First-principles data

| compound | system | functional | remark | result |
|---|---|---|---|---|
| non-crystalline In–Ga–Zn oxide with [In]:[Ga]:[Zn] = 2:1:2 | O atom (bonded to 2 In and 2 Zn; 2.66 Å from the defect) at an O vacancy holding one H (charge +1; as H on metal; the missing O was bonded to 2 In and 1 Zn; nearest metals In at 2.1 Å, Zn at 2.5 Å, Zn at 2.6 Å, In at 2.7 Å and Zn at 3.2 Å) | HSE06 on r2SCAN geometries | such values missed their lab check; a learned potential made the glass | nuclear quadrupole coupling constant C_Q of ¹⁷O 2.86 MHz |
| amorphous Ga-Zn oxide (Ga:Zn = 1:1) | O atom (bonded to 2 Ga and 1 Zn at 1.82 to 2.02 Å), defect-free, quenched sample 7 | r2SCAN with semicore states | such values missed their lab check; a learned potential made the glass | nuclear quadrupole coupling constant C_Q of ¹⁷O 4.92 MHz |
| amorphous In-Ga-Zn oxide (In:Ga:Zn = 1:4:1) | O atom (bonded to 3 Ga; 3.78 Å from the defect) at an O vacancy holding one H (charge -1; as H on metal; the missing O was bonded to 1 In and 2 Ga; nearest metals Ga at 1.8 Å, Ga at 2.0 Å, In at 2.5 Å, Zn at 3.3 Å and Ga at 3.4 Å) | r2SCAN meta-GGA | such values missed their lab check; a learned potential made the glass; it may ionize in a larger cell; metals trap two of the electrons, and in HSE06 such forms are almost never as stable as charge +1 | nuclear quadrupole coupling constant C_Q of ¹⁷O 5.03 MHz; asymmetry parameter of the nuclear quadrupole interaction 0.74 |
| amorphous gallium-zinc oxide (2:1 Ga:Zn) | O atom (bonded to 1 Ga and 3 Zn; 2.74 Å from the defect) at an O vacancy holding two H (charge 0; as two H on metals; the missing O was bonded to 2 Ga and 2 Zn; nearest metals Ga at 2.2 Å, Ga at 2.4 Å, Zn at 2.5 Å, Zn at 2.6 Å and Ga at 3.6 Å) | r2SCAN meta-GGA | such values missed their lab check; a learned potential made the glass | nuclear quadrupole coupling constant C_Q of ¹⁷O -2.23 MHz; asymmetry parameter of the nuclear quadrupole interaction 0.69 |
| amorphous indium-gallium oxide (1:2 In:Ga) | O atom (neighbours Ga at 1.84 Å (which has 4 O), Ga at 1.91 Å (4 O), Ga at 1.94 Å (3 O); 2.43 Å from the defect) at an O vacancy (charge 0; the missing O was bonded to 2 In and 1 Ga; nearest metals Ga at 1.4 Å, In at 2.1 Å, In at 2.5 Å, Ga at 2.9 Å and Ga at 3.3 Å) | LAK on r2SCAN geometries | such values missed their lab check; a learned potential made the glass | nuclear quadrupole coupling constant C_Q of ¹⁷O 4.44 MHz; asymmetry parameter of the nuclear quadrupole interaction 0.35 |
| non-crystalline In–Ga–Zn oxide with [In]:[Ga]:[Zn] = 2:3:1 | O atom (bonded to 1 In, 1 Ga and 2 Zn at 1.86 to 2.29 Å), defect-free, quenched sample 5 | r2SCAN with semicore states | such values missed their lab check; a learned potential made the glass | nuclear quadrupole coupling constant C_Q of ¹⁷O 1.97 MHz |
| non-crystalline In–Ga–Zn oxide with [In]:[Ga]:[Zn] = 1:3:2 | O atom (bonded to 2 Ga and 2 Zn; 3.09 Å from the defect) at interstitial H (charge -1; as H on metal; nearest metals Zn at 1.7 Å, Zn at 1.7 Å, Ga at 2.6 Å, Ga at 3.0 Å and Zn at 3.6 Å) | LAK on r2SCAN geometries | such values missed their lab check; a learned potential made the glass; usually not the lowest form at this charge; the sign means little, as η is near 1 | nuclear quadrupole coupling constant C_Q of ¹⁷O -3.13 MHz |
| amorphous In₂O₃ | O atom (bonded to 4 In; 3.09 Å from the defect) at an O vacancy with one H 2.1 Å away (charge -1; as H on metal; the missing O was bonded to 3 In; the metals nearest to the vacant site are In at 1.6 Å, In at 1.8 Å, In at 2.1 Å, In at 3.6 Å and In at 3.8 Å) | r2SCAN meta-GGA | such values missed their lab check; a learned potential made the glass; it may ionize in a larger cell; metals trap two of the electrons, and in HSE06 such forms are almost never as stable as charge +1 | nuclear quadrupole coupling constant C_Q of ¹⁷O -1.91 MHz; asymmetry parameter of the nuclear quadrupole interaction 0.67 |